Calculated properties

HfZrO$_4$ (P-1), Zn$_{\mathrm{Zr}}$, chemically ordered alloy | r²SCAN with HSE06 band edges + a polaron self-interaction correction (remark: a charge may not be stable) | zero-phonon transition energy for electron capture by the q = -1 defect: 4.10 eV | E$_{rel}$ (e⁻ capture at q = -1): 1.22 eV | average vibrational quantum for electron capture by a centre of charge -1: 48 meV | lower bound on the Huang–Rhys factor S for electron capture in charge state -1: 25.5 | classical electron capture barrier for charge state -1: 1.69 eV | emission FWHM at 300 K for electron capture in charge state -1: 0.67 eV
alpha-As$_2$Se$_3$, In$_{\mathrm{As}}$, 4e site, 3-fold Se coordination, ⟨d⟩ = 2.42 Å | DD-RSH-CAM (remark: a lower state may be missing; a charge may not be stable) | zero-phonon energy for hole capture at a centre of charge -1: 1.97 eV | structural relaxation energy after a defect of charge -1 captures a hole: 0.57 eV | avg. phonon energy (h⁺ capture at q = -1): 13 meV | Huang–Rhys factor (lower bound) for hole capture in the -1 charge state: 44.5 | ΔE$_b$ (classical, nonradiative hole capture, q = -1): 0.85 eV | photoluminescence peak energy for radiative recombination of a valence-band hole with the defect in charge state -1: 1.40 eV
GeSi3 (P-4m2), N on Ge's site, an ordered alloy | HSE06 (remark: this method missed its lab check on levels) | zero-phonon transition energy for electron capture by the q = +1 defect: 0.62 eV | E$_{rel}$ (e⁻ capture at q = +1): 0.43 eV | average vibrational quantum for electron capture by a centre of charge +1: 13 meV | lower bound on the Huang–Rhys factor S for electron capture in charge state +1: 33.1 | classical electron capture barrier for charge state +1: 0.02 eV
YAl$_3$N$_4$ (Cm), Sb$_{\mathrm{Y}}$, chemically ordered alloy | DD-RSH-CAM (remark: a charge may not be stable) | zero-phonon energy for hole capture at a centre of charge +1: 3.12 eV | structural relaxation energy after a defect of charge +1 captures a hole: 1.18 eV | avg. phonon energy (h⁺ capture at q = +1): 61 meV | Huang–Rhys factor (lower bound) for hole capture in the +1 charge state: 19.2 | ΔE$_b$ (classical, nonradiative hole capture, q = +1): 0.80 eV | photoluminescence peak energy for radiative recombination of a valence-band hole with the defect in charge state +1: 1.94 eV
CuAu-ordered GaAlAs2 (P-4m2), Cu on Al's site, an ordered alloy | HSE06 (remark: may be too deep; this method missed its lab check on levels) | zero-phonon transition energy for electron capture by the q = -1 defect: 0.84 eV | E$_{rel}$ (e⁻ capture at q = -1): 0.13 eV | average vibrational quantum for electron capture by a centre of charge -1: 32 meV | lower bound on the Huang–Rhys factor S for electron capture in charge state -1: 4.0 | classical electron capture barrier for charge state -1: 0.99 eV | free-to-bound emission peak (radiative electron capture, initial q = -1): 0.71 eV
3C-SiC (F-43m), W$_{\mathrm{Si}}$ | r²SCAN with HSE06 band edges | zero-phonon energy for hole capture at a centre of charge +1: 1.28 eV | structural relaxation energy after a defect of charge +1 captures a hole: 0.27 eV | avg. phonon energy (h⁺ capture at q = +1): 93 meV | Huang–Rhys factor (lower bound) for hole capture in the +1 charge state: 2.8 | ΔE$_b$ (classical, nonradiative hole capture, q = +1): 0.97 eV | PL band width W(300 K) for hole capture by the +1 state: 0.38 eV
GaAl$_7$N$_8$ (Cm), Be$_{\mathrm{Al}}$, ordered-alloy cell, site 4b, N coordination number 4, mean interatomic distance to these N atoms 1.89 Å | r²SCAN with HSE06 band edges + a polaron self-interaction correction (remark: this method missed its lab check on levels) | zero-phonon transition energy for electron capture by the q = 0 defect: 4.02 eV | E$_{rel}$ (e⁻ capture at q = 0): 1.09 eV | average vibrational quantum for electron capture by a centre of charge 0: 64 meV | lower bound on the Huang–Rhys factor S for electron capture in charge state 0: 17.0 | classical electron capture barrier for charge state 0: 1.97 eV | emission FWHM at 300 K for electron capture in charge state 0: 0.68 eV
B-Ta2O5 (C2/c), Al on Ta's site | r²SCAN with HSE06 band edges | zero-phonon transition energy for electron capture by the q = -1 defect: 3.49 eV | E$_{rel}$ (e⁻ capture at q = -1): 1.80 eV | average vibrational quantum for electron capture by a centre of charge -1: 53 meV | lower bound on the Huang–Rhys factor S for electron capture in charge state -1: 33.9 | classical electron capture barrier for charge state -1: 0.39 eV | emission FWHM at 300 K for electron capture in charge state -1: 0.83 eV
wurtzite CdSe (P6$_3$mc), Ti$_{\mathrm{i}}$ | r²SCAN+rVV10 with HSE06 band edges (remark: a lower state may be missing; an unsure finite-size correction) | zero-phonon transition energy for electron capture by the q = +3 defect: 1.27 eV | E$_{rel}$ (e⁻ capture at q = +3): 0.42 eV | average vibrational quantum for electron capture by a centre of charge +3: 20 meV | lower bound on the Huang–Rhys factor S for electron capture in charge state +3: 20.5 | classical electron capture barrier for charge state +3: 0.43 eV | emission FWHM at 300 K for electron capture in charge state +3: 0.36 eV
bixbyite In$_2$O$_3$, La$_{\mathrm{In}}$, at the 24d position, 6 × O at ⟨d⟩ = 2.19 Å | r²SCAN with HSE06 band edges + a polaron self-interaction correction (remark: a charge may not be stable) | zero-phonon transition energy for electron capture by the q = +1 defect: 2.10 eV | E$_{rel}$ (e⁻ capture at q = +1): 0.74 eV | average vibrational quantum for electron capture by a centre of charge +1: 48 meV | lower bound on the Huang–Rhys factor S for electron capture in charge state +1: 15.3 | classical electron capture barrier for charge state +1: 0.63 eV | emission FWHM at 300 K for electron capture in charge state +1: 0.52 eV
zinc-blende AlP (F-43m), Ru$_{\mathrm{Al}}$ | DD-RSH-CAM | zero-phonon transition energy for electron capture by the q = +1 defect: 1.30 eV | E$_{rel}$ (e⁻ capture at q = +1): 0.27 eV | average vibrational quantum for electron capture by a centre of charge +1: 39 meV | lower bound on the Huang–Rhys factor S for electron capture in charge state +1: 7.0 | classical electron capture barrier for charge state +1: 0.95 eV | free-to-bound emission peak (radiative electron capture, initial q = +1): 1.02 eV
ZrSiO4 (I41/amd), Nb on Si's site | r²SCAN with HSE06 band edges (remark: this method missed its lab check on levels) | zero-phonon energy for hole capture at a centre of charge 0: 4.81 eV | structural relaxation energy after a defect of charge 0 captures a hole: 1.08 eV | avg. phonon energy (h⁺ capture at q = 0): 83 meV | Huang–Rhys factor (lower bound) for hole capture in the 0 charge state: 12.9 | ΔE$_b$ (classical, nonradiative hole capture, q = 0): 3.23 eV | PL band width W(300 K) for hole capture by the 0 state: 0.74 eV